{"compound": "Sn3GeO8", "space_group": "C2/c, #15", "system": "(130) slab", "method": "r²SCAN", "surface energy [J/m2]": 1.52}
{"compound": "LaB7C3N4", "space_group": "P6_3/m, #176", "method": "HSE06", "calculated least direct gap [eV]": 1.90, "calculated band gap with spin-orbit coupling [eV]": 1.90}
{"compound": "SrLaPrCo2ThO8", "space_group": "P4mm", "system": "(001) surface", "method": "r²SCAN", "remark": "may be polar", "surface energy [J/m2]": 1.10}
{"compound": "CaI2", "space_group": "P-3m1, #164", "method": "r2SCAN+rVV10", "magnetic moment [μB/atom]": 0.00}
{"compound": "Re3Ir11Al16", "space_group": "Cmmm, #65", "method": "r²SCAN", "density [g/cm³]": 12.67, "energy above competing phases [meV/atom]": 39, "cohesive energy [eV/atom]": 6.10, "states at Fermi level [per eV per atom]": 0.25}
{"compound": "Cs8TlPb8Br23", "space_group": "Cm, #8", "system": "(21-1) slab", "method": "r2SCAN+rVV10", "remark": "perhaps lowered by a distortion", "surface energy [J/m2]": 0.26}
{"compound": "TiTa3C4", "space_group": "Pm-3m, #221", "system": "(100) slab", "method": "r²SCAN", "remark": "on the TiTaC2 side of (100), with the saddle 0.20 eV below the gas", "barrier to splitting gaseous H2O in r2SCAN [eV]": 0.00}
{"compound": "SiC", "space_group": "P3m1", "method": "r²SCAN", "bulk modulus [GPa]": 219, "experiment": "SiC (phase not stated): bulk modulus 224 GPa"}
{"compound": "Ba3MgSi2O8", "space_group": "P-3m1, #164", "system": "(10-10) slab", "method": "r²SCAN", "surface energy [J/m2]": 1.03}
{"compound": "Hf6N7", "space_group": "P-3m1, #164", "method": "r²SCAN", "density [g/cm³]": 12.89, "energy above competing phases [meV/atom]": 224, "cohesive energy [eV/atom]": 7.19, "states at Fermi level [per eV per atom]": 0.19}
{"compound": "V3CrC4", "space_group": "Pm-3m", "system": "interstitial H", "method": "r²SCAN", "change of the cell's net moment with one H atom added [μB]": -0.15}
{"compound": "HfFe", "space_group": "Pm-3m, #221", "method": "r²SCAN", "volume [Å³/atom]": 15.4}
{"compound": "KSrI2F", "space_group": "P4/nmm", "method": "optB86b-vdW", "magnetic moment [μB/atom]": 0.00}
{"compound": "LiYH4", "space_group": "Pban", "method": "G₀W₀@r2SCAN, before the exciton", "calculated band gap by G0W0, before the exciton [eV]": 4.28}
{"compound": "Mg2SeS", "space_group": "Pnma, #62", "system": "(100) slab", "method": "r²SCAN", "ionization potential [eV]": 6.36}
{"compound": "Na2Ba4O5", "space_group": "R-3m, #166", "system": "(0001) slab", "method": "band alignment in G0W0 (on r2SCAN's bands)", "ionisation energy by G0W0 at the most stable face [eV]": 3.73, "electron affinity by G0W0 [eV]": -0.86}
{"compound": "Be2AsN3", "space_group": "Cmc2_1, #36", "system": "(010) slab", "method": "r²SCAN", "surface energy [J/m2]": 1.69}
{"compound": "GdHfTaO6", "space_group": "Pna21", "method": "r²SCAN", "density [g/cm³]": 8.91, "energy above competing phases [meV/atom]": 13, "cohesive energy [eV/atom]": 7.53}
{"compound": "Co2OsGe4Te2", "space_group": "Pbca", "method": "r²SCAN", "volume [Å³/atom]": 18.3}
{"compound": "Al2SiSe", "space_group": "Pna2_1, #33", "system": "(110) slab", "method": "r²SCAN", "remark": "may be polar", "surface energy [J/m2]": 0.69}
{"compound": "Cs3Rb2C6", "space_group": "C222_1, #20", "method": "r2SCAN+rVV10", "volume [Å³/atom]": 41.5}
{"compound": "TcCu49Ge6", "space_group": "Pm, #6", "method": "r²SCAN", "density [g/cm³]": 9.10, "energy above competing phases [meV/atom]": 35, "cohesive energy [eV/atom]": 3.91, "states at Fermi level [per eV per atom]": 0.30}
{"compound": "Ge3I4Br2", "space_group": "Fdd2", "method": "r2SCAN+rVV10", "volume [Å³/atom]": 34.7}
{"compound": "Cd2SnSiP4", "space_group": "I-4", "method": "r²SCAN", "energy of the cheapest swap of two unlike atoms [eV]": 0.25}
{"compound": "Rb2CaSiO4", "space_group": "I-4, #82", "system": "(110) slab", "method": "r²SCAN", "surface energy [J/m2]": 0.74}
{"compound": "Zr5Ti7O24", "space_group": "Pc, #7", "system": "neutral missing Ti atom (VTi)", "method": "r²SCAN", "change of the net moment by a vacancy [μB]": 0.00}
{"compound": "BaAg8S5", "space_group": "P2_1/m, #11", "method": "r2SCAN+rVV10", "shear modulus [GPa]": 16, "Young's modulus [GPa]": 44}
{"compound": "Ba2Zn(BO3)F3", "space_group": "R3m", "method": "r²SCAN", "calculated band gap [eV]": 5.42}
{"compound": "Mg8Cd7Sn16GeP32", "space_group": "P-4, #81", "method": "HSEsol", "formation energy [eV/atom]": -0.23}
{"compound": "ScHf3Al8", "space_group": "R3m, #160", "method": "r²SCAN", "density [g/cm³]": 6.38, "energy above competing phases [meV/atom]": 6, "cohesive energy [eV/atom]": 4.83, "states at Fermi level [per eV per atom]": 0.37}
{"compound": "NbPd", "space_group": "Pnma", "method": "LDA", "shear modulus [GPa]": 71, "Young's modulus [GPa]": 192}
{"compound": "In4SiS8", "space_group": "F-43m", "method": "r²SCAN", "volume [Å³/atom]": 22.4}